Calculated properties

We ran r²SCAN on SnAgLa3S7 in #173 and found that its elastic shear modulus is 29 GPa and its elastic modulus is 76 GPa.
When YLaBaSiO3N2 in #69 is calculated with r²SCAN, the elastic shear modulus is 69 GPa and the elastic modulus is 176 GPa.
When Ir2ThCa2 in #139 is calculated with r²SCAN, the elastic shear modulus is 19 GPa and the elastic modulus is 51 GPa.
We ran r²SCAN+rVV10 on RbLi2Sc3O6 in R3m and found that its elastic shear modulus is 66 GPa and its elastic modulus is 166 GPa.
We ran r²SCAN on Al12Co10CaLi6Na in #99 and found that its elastic shear modulus is 24 GPa and its elastic modulus is 61 GPa.
We ran r²SCAN on NiTi4O10 in I41/a and found that its elastic shear modulus is 68 GPa and its elastic modulus is 182 GPa.
We ran r²SCAN on Hf4ON in #14 and found that its elastic shear modulus is 117 GPa and its elastic modulus is 291 GPa.
We ran r²SCAN on Ga2CoMg2 in #139 and found that its elastic shear modulus is 26 GPa and its elastic modulus is 70 GPa.